DFT results

formula & symmetry & system & theory & remark & result \\
\hline
amorphous InZnO_x (In/Zn = 1/1) & - & Zn atom (neighbours O at 1.93, 1.96 and 2.11 Å; H at 1.70 Å; nearest metal Zn at 2.62 Å; 1.7 Å from the defect) at interstitial H (charge -1; as H on metal; nearest metals Zn at 1.7 Å, Zn at 1.7 Å, Zn at 2.1 Å, In at 3.4 Å and Zn at 3.5 Å) & HSE06 on r2SCAN geometries & such values missed their lab check; a learned potential made the glass; usually not the lowest form at this charge; includes a lasting rearrangement of the glass; the sign means little, as η is near 1 & ⁶⁷Zn quadrupolar coupling constant C_Q 14.3 MHz; asymmetry parameter of the nuclear quadrupole interaction 0.94 \\
bare, unpassivated (001) surface of the monoclinic polymorph of HfO2 & - & F atom (bonded to Xe) of intact adsorbed XeF2, adsorbed at an areal density of 0.95/nm² & r2SCAN+rVV10 & the surface is metastable, as it has a lower form; at best metastable, as a reacted form is lower & length of the F–Xe bond 1.97 Å; vertical position with respect to the top non-H surface atom prior to adsorption 3.8 Å \\
2L WSSe (SWSe–SeWS, AbA BcB stacking) & - & compressed along the stacking direction at 8 GPa, stacking written bottom first, anions in caps & HSE06 on r2SCAN+rVV10 geometries & not checked against measurements & calculated VBM–CBM gap 1.55 eV \\
Ga vacancy near the interface of SiO2 on the polar faces of GaN & - & 5.9 Å inside GaN from its Ga-polar (0001) interface with SiO2 (interface 1), bonded to 4 N & HSE & one site in one model; this method missed its lab check & 14N isotropic hyperfine interaction at the main spin-bearing atom, charge state -2 37.9 MHz \\
splitting of CCCHCO* into co-products CHCC* and CO* on the (100) face of rhodium & - & - & rev-vdW-DF2 & - & C···C distance in the TS, breaking bond 1.87 Å; absolute value of the transition-state imaginary frequency, frozen slab 426 cm-1; Bader charge on the adsorbate in the transition state (net) -0.83 e; ZPE correction to Ea,fwd -0.06 eV \\
α-Bi2Te3 & - & oxygen interstitial & DD-RSH-CAM & a lower state may be missing; a further charge may be stable; a charge may not be stable; this method missed its lab check & most positive stable charge 0.00 e; minimum stable charge q_min -2 e \\
W-segregated Rh(111)/TiN(001) coincidence interface & - & one impurity atom per 1.00 nm², near-coincidence match of 16:11 surface cells, in-plane rotation 4.3°, misfit accommodated by straining TiN 2.4% and -0.8% & r²SCAN & this method missed its lab check; an idealized interface, with no sites tried inside the TiN; the host has moments that may be an artifact & Δ(2γ_int) per solute atom in the Rice-Wang model, solute on the Rh fracture surface (negative = embrittling) -0.20 eV; change in the Griffith work of interfacial separation due to the solute (solute on the Rh fracture surface) -0.03 J/m2 \\
B substituting for Ta in amorphous Ta50Si20N30 & - & average over sites & r²SCAN & not checked against measurements; a learned potential made the glass; some hops differ from the host atom's; only 1 site gave a value; sites were chosen for an easy hop of the host's atom & energy gained on bringing a Ta vacancy from far away to a neighbouring site 0.22 eV; ΔQ relative to Ta self-diffusion (ΔEm − Eb, vacancy mechanism, Eb > 0 for attraction) -1.25 eV \\
the gas-phase reaction Mo(MeCp)(CO)(NO) + SiF(OH)(OSiH3)2 → MoH(OSiF(OSiH3)2)(MeCp)(CO)(NO) & - & second reactant: a molecular model of a silanol beside a fluoride; surface modeled: silica & ωB97X-D3(BJ) & the path may end in a higher isomer of the product & Hirshfeld (stockholder) charge of molybdenum in the product 0.52 e \\
perovskite SrHfO3 with 1 Bi for Sr and 1 K for Sr in 8 formula units & - & lowest arrangement found, stress-free, space group Pm, pseudocubic axes a ≤ b ≤ c, single domain at 0 K and fixed strain & LDA & the same calculation in r2SCAN+rVV10 missed its lab check; the cell is polar, so this may be a frozen ferroelectric's response & mean static dielectric constant ε0 37.8; static dielectric constant along a 42.9; b-axis static dielectric constant 37.3; εc(0) 33.1 \\
monoclinic ZrO2 & P21/c & arsenic at the oxygen position, at the O site with 3 Zr neighbors (average distance 2.09 Å), spin moment 1 μB in the +2 charge state and 0 μB in the +1 charge state & HISS & it has rearranged away from the named sites; one charge is never the lowest (negative U); the host also self-traps holes; such values missed their lab check & vertical emission energy for radiative capture of a hole by the defect in charge state +1 2.13 eV; optical ionization energy (vertical) for hole detrapping from charge +2 4.26 eV \\
beta-Si3N4 & P63/m & iridium interstitial, charge -2, spin 1/2, about C3h symmetry, nucleus: Ir with 3 Si at 2.45 Å and 3 N at 2.57 Å, part of the defect and with the most spin & HSE & transition-metal guests' couplings missed their lab check; this charge is never the stable one; much of the isotropic part may be the PAW potential's error; the PAW potential made test molecules' isotropic parts too large; the orbital term is left out, and may be large; the isotropic part lacks core polarization; in a test radical the isotropic part was over 25% off the all-electron value & smallest-magnitude principal value of the ¹⁹³Ir hyperfine tensor 2078 MHz; intermediate-magnitude principal value of the ¹⁹³Ir hyperfine tensor 2086 MHz; principal value of A(¹⁹³Ir) with the largest magnitude 2086 MHz \\
2H-MoSe2 & - & lithium at the molybdenum position & HSE & - & zero-phonon line energy E_ZPL for capture of a hole by the defect with charge -2 0.87 eV; structural relaxation energy after a defect of charge -2 captures a hole 0.05 eV; emission maximum assuming radiative hole capture by a center of charge -2 0.82 eV; full width at half maximum of the emission band at room temperature for hole capture at charge -2 0.12 eV \\
zincblende Si0.5Ge0.5 & - & germanium divacancy, ordered compound, not a random alloy, M_tot(q = 0) = 0 μB, M_tot(q = -1) = 1 μB & HSE & the same atoms are lower as another defect; the spin is unsure; may be a broken-symmetry spin state & configuration-coordinate difference ΔQ between the q = 0 and q = -1 equilibrium geometries 2.36 amu^½ Å; maximum atomic displacement between charge states 0 and -1 0.29 Å \\
amorphous Ga2O3 & - & O atom (bonded to 3 Ga; 2.68 Å from the defect) at interstitial H (charge +1; as a hydroxyl; nearest metals Ga at 2.3 Å, Ga at 2.4 Å, Ga at 2.7 Å, Ga at 2.7 Å and Ga at 3.0 Å) & r²SCAN & not checked against measurements; a learned potential made the glass; without the cell's charged background, about 0.2 eV higher per unit of positive charge; with the core hole its sign may differ & O 1s XPS binding energy shift (initial-state approximation) referenced to the mean of all O sites in the defect-free film 0.28 eV; initial-state chemical shift of the O 1s XPS binding energy from the same atom's defect-free value 0.09 eV \\
hydroxylated α-Al2O3(0001), with 15.3 bridging OH per nm² & - & reaction O-H* + Al(acac)3 → O-Al(acac)2* + Hacac (first ligand exchange), 1.37 nm² supercell & rev-vdW-DF2//r2SCAN+rVV10 & not checked against measurements; other bonds change too & energy of the separated products relative to the separated reactants 0.06 eV; E(adsorbed products before desorption) − E(separated reactants) -0.40 eV; desorption energy of the gas-phase product 0.47 eV \\